Computed values

compound; space group; system; theory; remark; result
alpha-Al2O3; R-3c; C on O's site next to C on O's site, in its lowest form at each charge; r2SCAN; not checked against measurements; "lowest eigenvalue of the elastic dipole tensor in charge state +2, with the Fermi level at the VBM (positive for lattice expansion) 7.4 eV; intermediate principal value of the elastic dipole tensor (positive = expansive) for charge state +2, Fermi level at the VBM 15.2 eV; maximum eigenvalue of the elastic dipole tensor P_ij for q = +2 and E_F = E_VBM (positive = expansive) 31.2 eV"
H2* + Cl* → HCl* + H* on Mo(321) (7.2 Cl/nm² precoverage); -; 1.11 nm² surface supercell; RPBE//rev-vdW-DF2; not checked against measurements; reaction energy relative to isolated adsorbed species, without coadsorbate interactions 0.87 eV
an O vacancy with added Cl near the interface of amorphous La2O3 on amorphous SiO2; -; 1.8 Å into the amorphous La2O3 from interface 1; HISS; "one site in one model; the defect moves or rebonds away from this site; a lower structure may be missing; includes a wider rearrangement of the stack; not checked against measurements"; "Cl binding energy with E_F at the valence band edge of a-La2O3 (free-atom reference, positive = bound) 0.65 eV; binding energy of Cl relative to a free Cl atom (positive if bound), Fermi level at midgap of amorphous La2O3 3.33 eV"
aqueous oxidation of the Si-Sb bond of Si(OH)3-SbH2 (a cluster model of antimony-doped silicon) by H2O2; -; stepwise oxidation mechanism, 3 additional explicit waters, etchant concentration 1 mol/L; ωB97M-V/SMD//B3LYP-D4; "this method missed its lab check; in ωB97M-V/SMD it lies below a neighboring minimum, so is no barrier from that side"; free energy of TS1 (Si–O formation with H transfer) relative to the isolated reactants at 25 °C 69.1 kJ mol⁻¹
wurtzite GaN; #186; F_{N}-Ca_{Ga} associate, charge 0, spin 1/2, about C1 symmetry, nucleus: Ga with 4 N at 1.93 to 1.95 Å, 3.12 Å from the atom with the most spin; HSE06; "this charge is never the stable one; the isotropic part lacks core polarization"; "⁶⁹Ga A-tensor eigenvalue of least magnitude 83.9 MHz; ⁶⁹Ga principal hyperfine coupling constant (second largest in magnitude) 84.5 MHz; ⁶⁹Ga A-tensor eigenvalue of largest magnitude 96.5 MHz"
β-Si3N4(0001) surface with 6.0 NH2 and 6.0 NH groups per nm²; -; etch step (*N)2(*NH)Si(NH2) + HF(g) + HF(g) → (*N)(*NH)SiF(NH2) + *NH + HF(g) (HF breaking the Si-N back bond (to *N), with a second HF as the proton's relay), surface unit cell of 1.50 nm²; ωB97M-V//r²SCAN+rVV10; "r2SCAN+rVV10 missed its lab check on barriers; a higher saddle may lie on the way; the saddle covers only a later part of the step"; "activation energy from the adsorbed state 1.79 eV; apparent activation barrier relative to the separated reactants 0.39 eV"
a single W adatom on Pt(111) with a quarter monolayer of S; -; -; transition-state theory on RPBE; "not checked against measurements; it has partly or wholly broken a bond of the surface; the added element's arrangement is assumed; the prefactor is assumed, and may be tenfold off"; "k_hop per path along the easiest direction (T = 25 °C) 7.0 s⁻¹; k_hop per path along the easiest direction (T = 100 °C) 2200 s⁻¹; k_hop per path along the easiest direction (T = 250 °C) 1.7e+06 s⁻¹; k_hop per path along the easiest direction (T = 400 °C) 7.1e+07 s⁻¹"
clean surface of HfO2 in the amorphous phase; -; "surface Hf atom (bonded to 5 O, and to Cl of the adsorbate; 1.9 Å below the adsorbate-free surface's top heavy atom) beside reacted HfCl4 (split into Cl3Hf (on Hf and O) and Cl (on Hf)), adsorbed at an areal density of 0.84/nm²"; r²SCAN+rVV10; "one small patch, and a learned potential made the glass; other products may be lower"; "shortest Hf–O bond length 1.99 Å; maximum Hf–O bond length 2.24 Å; interatomic distance of the Hf-Cl bond (substrate to adsorbate) 2.39 Å"
diamond-cubic Ge; Fd-3m; B on Ge's site next to Sb on Ge's site, at the measured lattice, charge 0, C3v symmetry, local vibrational mode: the highest of 2, 2-fold degenerate; r2SCAN; -; "vibrational frequency in the harmonic approximation 549 1/cm; harmonic vibrational frequency (64-site supercell, single k-point) 562 1/cm; harmonic local-mode frequency with boron-10 substituted for the defect's boron-11 atom 574 1/cm"
RuAl; Pm-3m; randomly placed Ar atoms on Ru sites, 2.8 per 100 lattice sites, or 6% of the Ru sites, atoms at rest, averaged over directions; PBEsol + Kubo-Greenwood; -; "ρ_0 44.0 μΩ cm; concentration-normalised residual resistivity of the defects 16 μΩ cm per % of sites"
a-InGaZnO (In:Ga:Zn = 2:3:1); -; "O atom (bonded to 2 In and 2 Ga; to 1 In and 2 Ga without the defect; 2.94 Å from the defect) at interstitial H (charge -1; as H on metal; nearest metals In at 1.7 Å, In at 3.0 Å, Ga at 3.1 Å, Ga at 3.3 Å and Ga at 3.6 Å)"; HSE06 on r²SCAN geometries; "such values missed their lab check; a learned potential made the glass; usually not the lowest form at this charge; the sign means little, as η is near 1"; C_Q (e²qQ/h) of ¹⁷O 3.09 MHz
Ru(0001), with a quarter layer of O in hcp hollows (2×2); -; "band of the Ru-C stretch of CH bonded to two C and Ru (mixed with the skeletal bend at CH bonded to two C and Ru; one mode per cell) at the reacting site after the step RuCp2 → Ru(C5H5)* + C5H5*, 1.0 nm² supercell"; PBEsol; the product may have lower forms; average bond length for the stretching mode 2.160 Å